- tetragonal rutile O2Sn, -1% uniaxial strain along [001]: GGA-PBEsol mean transverse strain 0.368 %